Ba3SrGe2 (space group Pmc21), (010) surface; RPBE; adsorption energy of N by RPBE -0.01 eV
Ga1 Hg1 In2 P5 Sn1 (space group C2221); r2SCAN+rVV10; density 5.32 g/cm³; energy above competing phases 28 meV/atom; cohesive energy 3.26 eV/atom
Ge1 La1 Sc1 (space group I4/mmm); r²SCAN; largest atomic moment 0.26 μB; magnetisation 0.15 T; size of the spin polarisation at Fermi level 61 %; lead of parallel spins over the best other order 9 meV per magnetic atom
K1 Sb5 Ti3 (space group P6/mmm); r2SCAN+rVV10; bulk modulus 35 GPa